DFT results

## Al2AsP in P-4m2, -3% uniaxial strain along [001]
PBE+D3(BJ) results
V/N: 21.2 A^3/atom